DFT results

Within TASK, a 2D slab of trigonal SiBiTe3 in P-31m (2L) is found to have an electron affinity χ of 3.3 eV. tetragonal CePd2Si2 in I4/mmm was studied in N12, where its magnetic moment per atom equals 0.1 μB/atom. monoclinic Sr2Ag2Ga in C2/c was studied in PET-OMAD-S (machine-learned potential), where its volume per atom equals 26 Å^3/atom. Within MACE-MPA-0 (machine-learned potential), MgGaAs in C2 (remark: doubtful; without LO-TO splitting) is found to have an ω_max(Γ) of 268 cm^-1. Within mBEEF, the (010) face of orthorhombic ordered Ga0.6Al0.4P in Imm2 (thickness t = 9.6 Å) is found to have an electron affinity χ of 4.6 eV. Within r2SCAN, a Bi_Ti center in trigonal Sr3Ti2RhO9 in P-3m1 (substituted fraction x = 1/6) is found to have a D(E) averaged from about 0.4 eV below to about 0.4 eV above E_F of 0.220 states/eV per atom, a spin polarisation of the electronic states near the Fermi level of -51.25 %, a net spin magnetisation per cell of 2 Bohr magnetons and a largest on-site spin moment of 0.366 Bohr magnetons. Within PBEsol, CoOsF6 in R-3 is found to have a G_H of 22.01 GPa, a polycrystalline Young's modulus (Hill) of 46.31 GPa, an elastic stiffness c11 of 41.89 GPa, an elastic stiffness c12 of -12.51 GPa, an elastic stiffness c13 of 15.72 GPa and an elastic stiffness c33 of 56.60 GPa. Within HSE06, monoclinic Au2Rh2Ge2Se7S in Cm is found to have a formation energy referenced to the Imma phases of AuRhGeS4 and AuRhGeSe4 of 5.621 meV per atom. Within PBEsol, a Cl_O center (next to 1 Ta) in monoclinic Ta2VO6 in C2/m (substituted fraction x = 1/24) is found to have a largest on-site spin moment of 2.090 Bohr magnetons. A Na_Cu center in cubic Pt7Cu in Fm-3m (substituted fraction x = 1/4) was studied in r2SCAN+SOC, where its D(E) averaged from about 0.4 eV below to about 0.4 eV above E_F equals 1.039 states/eV per atom. The (11-20) face of trigonal La3Bi2S in P-3m1 (thickness t = 8.9 Å) was studied in MACE-MPA-0 (machine-learned potential), where its surface energy equals 0.7 J/m². An In_Ga center in cubic La5Ru3Ga2 in I213 (substituted fraction x = 1/8) was studied in HSE06, where its substitutional energy equals 0.3 eV. rhombohedral TaSe2 in R-3m was studied in r2SCAN, where its calculated band gap equals 0.0 eV. When TaSe2 (phase not stated) is measured, the band gap is 0 eV (a metal, no gap). Within CAM-B3LYP, rhombohedral MgPb3S2Se2 in R3m is found to have a calculated widest DOS gap near the Fermi level E_F of 3.124 eV and a calculated highest occupied to lowest unoccupied eigenvalue gap of 3.124 eV. A Pb_Ta center in Ta2AlC MAX phase in P63/mmc (substituted fraction x = 1/16) was studied in r2SCAN, where its lattice parameter a equals 3.089 Å, its lattice constant c equals 14.17 Å, its ⟨d⟩ from the doped site to its 3 NNs equals 2.690 Å and its atomic volume change ΔΩ/Ω_0 equals 2.475 %. tetragonal HfTi2Ge2 in P4/mbm was studied in optPBE-vdW, where its D(E) averaged from about 0.2 eV below to about 0.2 eV above E_F equals 0.804 states/eV per atom. A 2D slab of monoclinic NiC4N2H8O4 in C2/m (2L) was studied in r2SCAN+rVV10, where its cleavage energy equals 0.5 J/m². Within HSE06, Cu2Al3 in P-3m1 is found to have a D(E) averaged from about 0.4 eV below to about 0.4 eV above E_F of 0.219 states/eV per atom. A Hg_Zn center (site 4 of 4) in trigonal MgCdZn4Te6 in P3m1 (substituted fraction x = 1/12) was studied in HSE06, where its calculated widest DOS gap near the Fermi level E_F equals 1.731 eV and its calculated highest occupied to lowest unoccupied eigenvalue gap equals 1.731 eV. Within PET-MAD-S 1.6 (machine-learned potential), a P_Te center in monoclinic Cu2ZnSnSe3Te in Cm (substituted fraction x = 1/4) is found to have a substitutional energy of 0.4 eV. Within HISS, a 2D slab of monoclinic HfZrTi2S8 in C2/m (2L) is found to have an ionization energy of 7.1 eV. Within HISS, hexagonal VCoSi in P-62m is found to have a D(E) averaged from about 0.4 eV below to about 0.4 eV above E_F of 0.151 states/eV per atom, a spin polarisation of the electronic states near the Fermi level of 21.19 % and a largest on-site spin moment of 1.564 Bohr magnetons. Within r2SCAN, the (11-20) face of rhombohedral B2PSb in R3m (thickness t = 6.9 Å) is found to have a mean distance to the closest neighbouring atom of 2.033 Å, a film thickness measured between the outermost atomic centers of 6.172 Å and a shortest interatomic distance d_min of 1.895 Å. Within vdW-DF3-opt1, a Sn_Ga center (4-fold site) in trigonal Ga2Al4N3P3 in P3m1 (substituted fraction x = 1/8) (remark: doubtful) is found to have a substitutional energy of 1.7 eV. A Pd_Pt center in trigonal Ba6PtNi in P-31c (substituted fraction x = 1/4) was studied in HSE06, where its D(E) averaged from about 0.4 eV below to about 0.4 eV above E_F equals 0.702 states/eV per atom. A Bi_Te center (next to 3 Cd and 1 Zn) in monoclinic CdZn4Se2Te3 in Cm (substituted fraction x = 1/9) was studied in r2SCAN+rVV10 (remark: doubtful: the moment doesn't fit the electron count, so bands are partly filled on this k-mesh), where its net spin magnetisation per cell equals 0.556 Bohr magnetons and its largest on-site spin moment equals 0.122 Bohr magnetons. Within r2SCAN+D3(BJ), the (11-20) face of trigonal LaAlWO6 in P312 (thickness t = 7.6 Å) is found to have an ionization energy of 6.9 eV. orthorhombic Nb2MoGe6 in C222 was studied in OFR2 (remark: doubtful: it includes the strain energy of another functional's geometry), where its ΔH_f equals -0.3 eV/atom. Within vdW-DF2, In substituting for Al (site 2 of 2) in D022 TaAl3 in I4/mmm (1 in 27) (remark: doubtful: it includes the strain energy of another functional's geometry) is found to have a substitutional energy of 1.7 eV. A neutral Se-on-Te antisite (next to 2 Mo and 1 W) in a sheet of WMo2Se3Te3 (27-atom cell) was studied in vdW-DF-C09 (remark: doubtful), where its electron affinity χ equals 3.8 eV. A neutral V_Na center in hexagonal NaTlO2 in P63/mmc (supercell of 32 atoms) was studied in HSE06, where its calculated widest DOS gap near the Fermi level E_F equals 1.314 eV, its calculated highest occupied to lowest unoccupied eigenvalue gap equals 0.000 eV, its net spin magnetisation per cell equals 1 Bohr magnetons and its largest on-site spin moment equals 0.096 Bohr magnetons. Within SOGGA, the (10-10) face of hexagonal Ti6AuAs2 in P-62m (thickness t = 18.2 Å) is found to have a workfunction of 4.0 eV.